Computed values

## Co5AlSi4 (P4/mmm)
DFT-r2SCAN results
volume per atom: 10.7 Å3/atom